compound  space group  case  functional  surface energy per unit area [J m⁻²]
Ta2NiRhBe2(021)  Cmcm, #63  ISPIN = 1  DFT-r2SCAN  2.47
B19 WIr(100)  -  -  DFT-r2SCAN  2.84
CaMgCu2P2(01-12)  P-3m1, #164  -  r2SCAN+rVV10  1.18
NaAgF4(112)  I4/mcm, #140  -  r2SCAN+rVV10  0.46